{"compound": "B4 zinc(II) oxide", "system": "magnesium incorporated on the zinc sublattice paired with a zinc vacancy defect (Mg_Zn–v_Zn), charge 0, spin 1, about C1 symmetry, nucleus: Zn with 4 O at 1.94 to 2.00 Å, 3.97 Å from the atom with the most spin", "method": "HSE06", "remark": "the isotropic part lacks core polarization", "zinc-67 hyperfine interaction along the principal axis of weakest coupling [MHz]": -8.69, "⁶⁷Zn HFC tensor eigenvalue of intermediate magnitude [MHz]": -9.14, "largest-magnitude principal value of the ⁶⁷Zn hyperfine tensor [MHz]": -11.8}
{"compound": "pair of neutral Zn and Nb atoms in vacuum", "system": "lowest electronic state found, classical scattering by the repulsive part of the potential, Zn striking Nb at rest, by laboratory energy", "method": "scalar-relativistic r2SCAN", "remark": "not checked against measurements", "cross-section for nuclear stopping at an energy of 170 eV [eV Å²]": 339, "cross-section for nuclear stopping at an energy of 511 eV [eV Å²]": 627, "cross-section for nuclear stopping at an energy of 1704 eV [eV Å²]": 1160, "cross-section for nuclear stopping at an energy of 5111 eV [eV Å²]": 1870}
{"compound": "reaction Ru(PhEt)(chd)(g) + 16 O3(g) → Ru(s) + C6H6(g) + 8 CO2(g) + 6 H2(g) + 16 O2(g)", "system": "PhEt: ethylbenzene, chd: 1,3-cyclohexadiene", "method": "rev-vdW-DF2", "remark": "this method missed its lab check, putting depositions too far uphill", "electronic energy change of the reaction, ΔE [eV]": -52.43, "Gibbs free energy of reaction at 200 °C and 1 bar partial pressure of each gas [eV]": -62.39, "Gibbs free energy of reaction at 300 °C and 1 bar partial pressure of each gas [eV]": -64.30, "Gibbs free energy of reaction at 400 °C and 1 bar partial pressure of each gas [eV]": -66.18}
{"compound": "free-standing (010) slab of polar orthorhombic (Pca21) HfO2 with 6 cation layers", "system": "polar axis c, at +1.5% biaxial strain, bare", "method": "r2SCAN on r2SCAN+rVV10 geometries", "remark": "not checked against measurements", "energy of the corresponding bulk at the same strain with respect to unstrained monoclinic (P21/c) bulk [meV per cation]": 74.3}
{"compound": "glassy Ga2O3", "system": "O atom (bonded to 3 Ga; 3.43 Å from the defect) at an O vacancy (charge 0; the missing O was bonded to 2 Ga; nearest metals Ga at 1.3 Å, Ga at 1.6 Å, Ga at 3.0 Å, Ga at 3.5 Å and Ga at 3.7 Å)", "method": "r²SCAN", "remark": "not checked against measurements; a learned potential made the glass; includes a lasting rearrangement of the glass; with the core hole its sign may differ", "initial-state O 1s core-level shift (CLS) from the mean O binding energy in the defect-free film [eV]": -0.42, "initial-state contribution to the O 1s binding energy shift, referenced to the same atom with no defect present [eV]": -0.09}
{"compound": "intermediate of the gas-phase silylation Mo(CH2CHCH2)Cp(CO)2 + Si2H6 → Mo(SiH3)Cp(CO)2 + SiH3CH2CHCH2", "system": "singlet, whose only reacting bonds are the old Mo-C and the new Mo-Si, off the path", "method": "ωB97X-D3(BJ)", "r_Si–C (bond formed during the reaction) [angstrom]": 2.72, "Si–C Mayer BO (bond made in the reaction)": 0.10}
{"compound": "cubic tungsten", "space_group": "Im-3m, #229", "system": "W-site Co at the energy barrier top for 1/2[11-1] shear on (112)", "method": "RPBE on r2SCAN geometries", "remark": "not checked against measurements; the reference site may not be converged", "ΔE_seg (site adjacent to the fault plane, nearest position, negative = segregation favored) [eV]": -0.874}
{"compound": "the reaction CH3C(CH2)(CH3)N* → CH3C(CH)(CH3)N* + H* on Si-terminated hexagonal MoSi2(10-11)", "method": "harmonic transition-state theory on RPBE//rev-vdW-DF2", "log10 of the forward rate constant in s⁻¹ at 200 °C": 1.2, "log10 of the forward rate constant in s⁻¹ at 300 °C": 3.3, "log10 of the forward rate constant in s⁻¹ at 400 °C": 4.8, "log10 kb (s⁻¹ per site, unit coverages) at 300 °C": 2.4}
{"compound": "a 6-atom Sn cluster on monolayer MoS2", "system": "lowest form found, unreacted with the surface", "method": "r2SCAN+rVV10", "remark": "this method missed its lab check", "energy gain per atom on clustering of isolated adatoms (positive if clustering is favorable) [eV]": 1.61, "energy required to detach a single atom from the cluster onto the bare surface as an isolated adatom [eV]": 2.30, "energy released per atom on forming the adsorbed cluster from free gas-phase atoms (positive if exothermic) [eV]": 2.79, "dissociation energy into adsorbed 4-atom and 2-atom clusters [eV]": 2.75, "dissociation energy into adsorbed 3-atom and 3-atom clusters [eV]": 2.89}
{"compound": "Langmuir–Hinshelwood reaction between Al(CH3CH(CH2)CH3)3* and Ti(CH3)Cl3* giving Al(CH3CH(CH2)CH3)3Cl* and Ti(CH3)Cl2* on an Al-terminated γ-TiAl(110) slab", "method": "rev-vdW-DF2", "remark": "this method puts whole depositions too far uphill", "reaction energy with each species adsorbed separately [eV]": 0.28}
{"compound": "polar orthorhombic HfO2 with Ti substituting for 25% of the cations", "system": "stress-free, one quasi-random Hf24Ti8O64 cell", "method": "r2SCAN+rVV10", "density [g/cm³]": 9.235, "effective polar-mode frequency [cm⁻¹]": 277}
{"compound": "pristine Si(100) in the p(2×2) asymmetric-dimer structure", "system": "band of the umbrella of CH3 bonded to Si (3 modes per cell) at the reacting site after the step SiMe3(NMe2) → SiMe3* + NMe2*, 1.2 nm² cell", "method": "r2SCAN+rVV10", "remark": "the product may have lower forms", "harmonic freq. (intensity-weighted avg.) [cm⁻¹]": 1246, "harmonic frequency with H replaced by D [cm⁻¹]": 982}
{"compound": "low-density amorphous InGaZnO4 (5.24 g/cm³)", "system": "Zn atom (bonded to 4 O; 2.58 Å from the defect) at interstitial H (charge +1; as a hydroxyl; nearest metals Ga at 2.3 Å, Zn at 2.6 Å, In at 2.6 Å, Zn at 3.1 Å and Zn at 3.4 Å)", "method": "r²SCAN", "remark": "such values missed their lab check; a learned potential made the glass", "⁶⁷Zn quadrupole coupling constant (C_Q) [MHz]": 31.6, "electric field gradient asymmetry parameter": 0.32}
{"compound": "amorphous 1:2:1 indium-gallium-zinc oxide", "system": "O atom (bonded to 1 In and 2 Ga; 3.70 Å from the defect) at an O vacancy holding one H (charge +1; as H on metal; the missing O was bonded to 3 Ga; nearest metals Ga at 1.7 Å, Ga at 2.7 Å, Zn at 3.2 Å, Ga at 3.3 Å and Zn at 3.5 Å)", "method": "r²SCAN", "remark": "not checked against measurements; a learned potential made the glass; without the cell's charged background, about 0.2 eV higher per unit of positive charge; with the core hole its sign may differ", "initial-state O 1s core-level shift (CLS) from the mean O binding energy in the defect-free film [eV]": -0.58, "initial-state contribution to the O 1s binding energy shift, referenced to the same atom with no defect present [eV]": -0.38}
{"compound": "O interstitial in amorphous In-Ga-Zn-O (In:Ga:Zn = 3:1:1)", "system": "at a site where it rests at charge 0 as a peroxide ion, with O bonded to Zn at 1.97 Å, Ga at 2.04 Å, and O bonded to In at 2.09 Å, In at 2.19 Å", "method": "r²SCAN", "remark": "a learned potential made the glass; not checked against measurements, and a related check on crystals missed; a single hole may be bound too weakly; one site in one model", "(-/0) CTL below the CBM [eV]": -0.22, "(2-/-) CTL below the CBM [eV]": 0.80, "(-/0) CTL above the VBM [eV]": 1.35, "(2-/-) CTL above the VBM [eV]": 0.34}
{"compound": "gas-phase dissociative ionization e⁻ + PH2(NHtBu) → PH(NHtBu)⁺ + H + 2 e⁻", "method": "PBE0-D3(BJ)//ωB97X-D3(BJ)", "remark": "not checked against measurements", "0 K thermochemical threshold energy [eV]": 9.76}